amorphous InGaZnO4 with a low mass density of 4.75 g cm⁻³, O atom (bonded to 2 In and 1 Ga; 3.50 Å from the defect) at an O vacancy holding one H (charge +1; as H on metal; the missing O was bonded to 2 In and 1 Ga; nearest metals Ga at 1.9 Å, In at 2.4 Å, In at 2.9 Å, Zn at 3.3 Å and Zn at 4.0 Å) by r²SCAN (remark: such values missed their lab check; a learned potential made the glass) → oxygen-17 quadrupolar coupling C_Q 5.03 MHz, asymmetry parameter η of the electric field gradient tensor 0.48